DFT results

ThPtSi (thorium platinum silicide) in I41md, No. 109, (103)-oriented surface
functional: r2SCAN
surface energy: 1.62 J/m^2

Ba2LaCu4O8 (barium lanthanum copper oxide) in Cmmm, No. 65, (010)-oriented surface
functional: r2SCAN
surface energy: 0.93 J/m^2